DFT results

formula  system  method  remark  base-10 logarithm of the forward reaction rate (s⁻¹ per vacant site) for the gaseous reactant at 1 Torr and 300 °C  base-10 logarithm of the forward reaction rate (s⁻¹ per vacant site) for the gaseous reactant at 1 Torr and 400 °C  log10 k for the surface reaction of the adsorbed reactant (k in s⁻¹, 100 °C)  log10 k for the surface reaction of the adsorbed reactant (k in s⁻¹, 200 °C)  log10 k for the surface reaction of the adsorbed reactant (k in s⁻¹, 300 °C)  log10 k for the surface reaction of the adsorbed reactant (k in s⁻¹, 400 °C)
OH-terminated α-cristobalite SiO2(101) with 4.9 OH nm⁻² as single silanols  reaction O-H* + GaCl3 → O-GaCl2* + HCl (first ligand exchange), 1.63 nm² cell  transition-state theory on rev-vdW-DF2//r²SCAN+rVV10  r2SCAN+rVV10 missed its lab check on barriers  3.9  3.4  3.4  5.3  6.5  7.4